Simulation summary

We ran r2SCAN+rVV10 on N-covered Al(100) at a coverage of 12.6 N atoms/nm², starting from the clean surface (1.27 nm² cell) (remark: a rebuilt layer, which a real surface needn't reach; from a provisional projection) and found that its average ICOHP of the intact Al–Al back bonds before surface modification, for a lifted surface Al that binds 3 added N is -2.58 eV and its mean ICOHP of unbroken backbonds to Al after surface modification (lifted surface Al bound to 3 of the added N atoms) is -0.41 eV.
When a nitrogen-on-aluminum antisite in Al1 N1 (charge +3, Cs symmetry, atom: the defect's N, with 3 N as neighbours) is calculated with r²SCAN, the largest principal self-force constant with all other atoms frozen is 46.6 eV/Å², the second-largest eigenvalue of the single-atom Hessian (all other atoms frozen) is 38.8 eV/Å² and the lowest eigenvalue of the single-atom Hessian (all other atoms frozen) is 23.5 eV/Å².
We ran r2SCAN on r2SCAN+rVV10 geometries on the reaction Si-O + HBr → Si-Br + H-O of one molecule with one Si-O bond in non-crystalline SiO₂ of normal mass density from a bond-switching simulation (at one 1.61 Å bond picked as typical, with the attacked Si bonded to 4 O, and the leaving O to 2 Si at an angle of 146° to the bond) (remark: the same calculation in r2SCAN+rVV10 missed its lab check on reaction energies; the glass is a bond-switching model; the attacked bond doesn't fully break) and found that its ΔE_rxn (vs. free molecule + empty glass, negative = favourable) is 1.82 eV.
We ran rev-vdW-DF2 on F adatom on Pt-precovered (12.7 per nm²), Si-terminated PtSi(011) (axes b < a < c) (1.58 nm² cell) (remark: this method missed its lab check on clean surfaces; the surface itself rearranges; the layer has a lower arrangement that the search missed; the layer is metastable) and found that its ΔE_ads (negative for stable adsorption) is -5.07 eV.
When (Nd, Al) co-substituted perovskite BaTiO₃ (6 Nd on Ba sites and 6 Al on Ti sites per 8 formula units) (one quasi-random cell, stress-free, space group Ama2, pseudocubic axes a ≤ b ≤ c) is calculated with LDA (remark: not checked against measurements), the cell parameter a is 3.757 Å, the b is 3.785 Å, the c-axis lattice constant is 3.785 Å, the V_cell/Z is 53.82 Å^3, the mean octahedron–anion–octahedron bond angle is 166.3 ° and the largest absolute difference between a cell angle and 90° is 0.3 °.
When an In atom (neighbours O at 2.05, 2.22, 2.24, 2.38 and 2.42 Å; H at 1.80 Å; nearest metal Zn at 2.86 Å; 1.8 Å from the defect) at interstitial H (charge -1; as H on metal; nearest metals In at 1.8 Å, Ga at 2.4 Å, Ga at 2.9 Å, In at 2.9 Å and Zn at 3.0 Å) in amorphous In-Ga-Zn oxide (In:Ga:Zn = 3:2:1) is calculated with r²SCAN (remark: not checked against measurements; a learned potential made the glass; usually not the lowest form at this charge; without the cell's charged background, about 0.2 eV higher per unit of positive charge; with the core hole its sign may differ), the In 1s binding energy shift in the initial-state approximation, relative to the In mean in the pristine film is 0.24 eV and the In 1s binding energy shift without final-state effects, relative to the same atom in the absence of the defect is 0.08 eV.
When a substrate-free ultrathin film of anatase-type TiO₂ (parent space group I41/amd, (101) orientation, 6 cation layers) (2×1 cell, bare, doped with 1 Al for Ti and 1 F for O per 39 Å² cell, dopants in the outermost cation layer) is calculated with one-shot HSE06 on r2SCAN+rVV10 orbitals and geometries (remark: not checked against measurements), the solution energy (taking up corundum and HF and giving off rutile TiO2 and H2O) is -0.465 eV per Al.
When H interstitial near the Si(001) interface with HfSiO₄ (0.2 Å into the amorphous HfSiO4 from interface 1, the upper (001) face of Si against HfSiO4, bonded to 1 Hf + 1 Si at charge +1, bonded to 1 Si at charge -1, Fermi level at the VBM of Si, against H2 molecules) is calculated with HSE (remark: one site in one model; includes a wider rearrangement of the stack; not converged with the cell's size; not checked against measurements), the ΔH_f (q = +1) is -0.91 eV.
We ran harmonic transition-state theory on optB88-vdW//rev-vdW-DF2 on the reaction Ni(CH2CHCH2)(Cp)* + H* → Ni(CH2CHCH2)* + CpH* on Si-terminated NiSi2(111) precovered with 5.2 H per nm² (1.15 nm² cell) (remark: the same calculation in rev-vdW-DF2 missed its lab check on clean surfaces' barriers; the barrier may be too high, as the path starts above the reactants' lowest state; the barrier may be too low, as DFT didn't follow the whole path; a lower path may have been missed; DFT didn't follow the whole path; may be too fast, as any rise to the separated fragments isn't counted) and found that its log10 of the forward rate coefficient in s⁻¹ per surface site at 200 °C, for unit coverages of the reactants is 2.0, its log10 of the forward rate coefficient in s⁻¹ per surface site at 300 °C, for unit coverages of the reactants is 4.0 and its log10 of the forward rate coefficient in s⁻¹ per surface site at 400 °C, for unit coverages of the reactants is 5.5.
We ran r²SCAN on interstitial H in non-crystalline In-Hf oxide of metal ratio In:Hf = 5:1 (charge +1, as a hydroxyl whose O is bonded to In at 2.31 Å, Hf at 2.34 Å, In at 2.43 Å, with the next O 1.93 Å from H) (remark: a learned potential made the glass; this method's wavenumbers just missed their lab check) and found that its harmonic O–H bond-stretching wavenumber is 3530 1/cm, its O–H bond length is 0.976 Å and its Bader charge on H is 0.58 e.
When gaseous Sn(hmds)(OH) (name: (bis(trimethylsilyl)amido)(hydroxo)tin) is calculated with r2SCAN-D4//ωB97X-D3(BJ) (remark: not checked against measurements), the vertical ionization potential is 7.99 eV, the adiabatic ionization energy is 7.53 eV, the vertical EA is 0.53 eV, the electron affinity E(optimized neutral) − E(optimized anion) is 0.97 eV and the vertical photodetachment energy of the anion is 1.37 eV.
When AlN, layered hexagonal, buckling suppressed by constraint, cation-site dopants Mg (16.7%) and Ti (16.7%) (clamped to the wurtzite phase's (0001) plane at +1% biaxial strain, one quasi-random Al32Mg8Ti8N48 cell) is calculated with HSE06 on r2SCAN+rVV10 geometries (remark: this method missed its lab check), the computed bandgap (counting any defect levels) is 1.45 eV.
We ran ωB97M-V//ωB97X-D3(BJ) on gaseous Mg(OH)(dmap) (name: (1-dimethylamino-2-propoxo)(hydroxo)magnesium) (remark: the ion is at best metastable) and found that its Mg 3s weight in the excess-electron MO of the relaxed anion is 44 %, its proportion of the added electron's orbital lying outside the occupied shells of the free atoms at the optimized anion geometry is 45 % and its √⟨r²⟩ of the excess-electron orbital at the anion's equilibrium structure is 3.2 Å.
We ran HSE06 ΔSCF on r2SCAN geometries on an O atom (of a hydroxyl; neighbours Ga at 1.92 Å (which has 4 O), Zn at 2.01 Å (4 O), Zn at 2.28 Å (5 O); H at 1.025 Å; 1.02 Å from the defect) at interstitial H (charge +1; as a hydroxyl; nearest metals Ga at 2.2 Å, Ga at 2.4 Å, Zn at 2.5 Å, Zn at 2.7 Å and Zn at 2.9 Å) in amorphous Ga-Zn-O with Ga:Zn = 1:2 (remark: a learned potential made the glass; without the cell's charged background, about 0.2 eV higher per unit of positive charge) and found that its O 1s BE shift vs. mean O BE of the defect-free film is 1.12 eV.
We ran HSE06 on r2SCAN geometries on an O atom (bonded to 2 Ga and 1 Zn at 1.85 to 2.19 Å) in amorphous mixed oxide of indium, gallium and zinc in the atomic proportions 1:3:2 (defect-free, quenched sample 8) (remark: such values missed their lab check; a learned potential made the glass) and found that its ¹⁷O NMR quadrupolar coupling parameter C_Q is -3.46 MHz.
When an ordered monolayer of the thiol C6H5F9S (R-SH → RS* + ½ H2, R = 1H,1H,2H,2H-perfluorohexyl) on clean gold (111) surface (3.43 molecules per nm², 1 per cell) is calculated with optB88-vdW on rev-vdW-DF2 geometries (remark: not checked against measurements; noisy by about 0.05 eV; without the herringbone reconstruction), the substrate workfunction (WF) before SAM deposition is 5.49 eV.